DFT results

crystal	symmetry	case	functional	lattice thermal conductivity [W/(m K)]	isotopically pure lattice thermal conductivity [W/(m K)]	lattice thermal conductivity in 100 nm grains [W/(m K)]	lattice thermal diffusivity [mm²/s]	isochoric heat capacity [MJ/(m³ K)]	heat capacity weighted anharmonic linewidth percent of frequency
SrCaSe2	R-3m	at 600 K	r2SCAN+rVV10	4.4	4.5	3.6	3.0	1.46	2.1